First-principles data

r2SCAN run on Sr2LaN2Cl (P-3m1) finished: cell volume per atom = 21.4 A^3/atom
r2SCAN run on Ti3C (P-3m1) finished: cell volume per atom = 14.3 A^3/atom
r2SCAN run on Ni2PtGa3 (P6/mmm) finished: cell volume per atom = 15.1 A^3/atom
r2SCAN run on Pt6InGa5 (Pmmn) finished: cell volume per atom = 17.4 A^3/atom
r2SCANh run on BaAg7FeV7F48 (C2/m) finished: cell volume per atom = 13.9 A^3/atom
r2SCAN+D4 run on BiCdO2Br (P21/m) finished: cell volume per atom = 19.9 A^3/atom
r2SCAN run on RhTc2O6 (P42/mnm), spin-unpolarized finished: cell volume per atom = 10.5 A^3/atom
r2SCAN run on Mn6GeSi (P4/mmm) finished: cell volume per atom = 12.4 A^3/atom
r2SCAN run on Pt10Au3Zn9 (C2/m) finished: cell volume per atom = 14.7 A^3/atom
r2SCAN run on Mg11GeSe8S4 (R-3m) finished: cell volume per atom = 19.8 A^3/atom
r2SCAN+rVV10 run on CuBi (Pmma) finished: cell volume per atom = 21.7 A^3/atom
r2SCAN run on Mo5SiAs2 (I4/mcm) finished: cell volume per atom = 14.8 A^3/atom